Crystal & Space group & Case & observed & Method & Remark & Result \\
\hline
(100)-oriented tetragonal SnNi₂Sc₂ surface & P4/mbm & t_film = 10.7 Å & - & DFT-r2SCAN & - & average DOS within approximately ±0.2 eV of the Fermi level 0.517 states/eV per atom \\
SiC & C2/m & (100) surface, 14.9 Å film & SiC (phase not stated): ionisation energy = 6.5 eV (approximate value) & DFT (LDA) & - & valence band maximum below the vacuum level 4.39 eV \\
(101̄0)-oriented hexagonal close-packed Pd surface & - & t_film = 9.4 Å & - & DFT (LDA) & doubtful: the cells may differ in a second way, such as a distortion that only some of them made, so their differences needn't come from the stated change & average DOS within approximately ±0.2 eV of the Fermi level 1.722 states/eV per atom \\
monoclinic ordered CuIn₀.₂₅Ga₀.₇₅O₂ & P2/m & neutral Cu vacancy (site 1 of 2), supercell size: 32 atoms, reference: pure elements & - & DFT-r2SCAN & - & E_form 1.21 eV \\
WMoGe2Si2 & Amm2 & (010) surface, 7.0 Å film & - & DFT-PBE & - & vacuum work function 4.32 eV \\
(001)-oriented orthorhombic CoB surface & Pnma & t_film = 7.8 Å & - & SevenNet-0 (machine-learned potential) & - & surface energy per unit area 2.60 J/m2 \\
monoclinic NbHf₃S₈ & P2/m & neutral Hf vacancy (site 1 of 3), supercell size: 24 atoms, reference: pure elements & - & PBE+D3(BJ) & - & E_form 8.81 eV \\
monoclinic SnSSe & P2/m & 2D slab, 3L & - & PBE+D3(BJ) & - & ⟨dNN⟩ 2.637 Å; thickness t measured between outermost atomic centres 15.15 Å; average layer spacing d_avg 5.953 Å \\
rhombohedral ZnGePAs & R3m & - & - & DFT-PBE & - & average DOS within approximately ±0.2 eV of the Fermi level 0.232 states/eV per atom; Fermi velocity averaged over the Fermi surface 4.213 10⁵ m/s \\
hexagonal Mo₂Ti₂C₃Si & P6₃/mmc & - & - & WC & - & average DOS within approximately ±0.4 eV of the Fermi level 0.455 states/eV per atom \\
(100)-oriented RuB2-type OsB₂ surface & - & t_film = 4.3 Å & - & MS2 & - & average DOS within approximately ±0.2 eV of the Fermi level 0.358 states/eV per atom \\
orthorhombic ordered Ge₀.₂₅Si₀.₇₅O₂ & Cmmm & neutral Si vacancy (site 1 of 2), calculated in a cell of 24 atoms & - & DFT-PBE & - & average outward breathing displacement of the defect's nearest neighbours 0.121 Å; maximum host-atom displacement 0.168 Å \\
(100)-oriented orthorhombic IrTiO₄ surface & Cmmm & t_film = 12.8 Å & - & MACE-MPA-0 (machine-learned potential) & - & surface energy per unit area 1.05 J/m2 \\
GaAl4P5 & R3m & (11-20) surface, 7.7 Å film & - & HSE03 & - & electron affinity 4.20 eV \\
ScBiSb₂Se₂Te₄ & - & 2D slab & - & DFT (LDA) & doubtful: it includes the strain energy of another functional's geometry & alloy formation energy referenced to the corresponding BiSb₃Se₂Te₄ and BiSc₃Se₂Te₄ sheets -3.364 meV atom⁻¹ \\
(100)-oriented orthorhombic ordered In₀.₂Ga₀.₈As surface & Imm2 & t_film = 6.2 Å & In0.2Ga0.8As (alloy, F-43m): band gap = 1.13 eV (film, 300 K, direct, epitaxial single crystal on (100) GaAs, n = 1e17 to 1e18 cm-3, electroreflectance) & DFT-PBE & - & theoretical electronic band gap 0.44 eV \\